Calculated properties

Within r2SCAN + Landauer transport, Ti segregated at the fcc Al Σ5 (210)[001] symmetric tilt GB (substitutional (Al replaced), solute loading 5.61 atoms per nm²) (remark: this method missed its lab check on pure metals' clean boundaries; the solute changed the boundary's structure; may not be converged) is found to have a specific resistance added to the clean boundary's of 0.56 fΩ m², a specific resistance of 0.996 fΩ m², a mean electron reflection probability of 58.5 % and a Landauer conductance per area of 0.5873 ×10¹⁵ S/m².